PBEsol on HSE06 geometries run on monoclinic hafnium(IV) oxide [P2₁/c, #14], N_O–Sc_Hf complex, charge -1, spin 1/2, on the O site with 4 Hf at a mean 2.20 Å, about C1 symmetry, nucleus: Sc with 6 O at 2.02 to 2.24 Å and 1 N at 2.53 Å, part of the defect, 2.53 Å from the atom with the most spin (remark: transition-metal guests' couplings missed their lab check; this charge is never the stable one) finished: isotropic ⁴⁵Sc hyperfine coupling a = -1.41 MHz, axial ⁴⁵Sc hyperfine coupling b (A∥ = a + 2b) = 5.71 MHz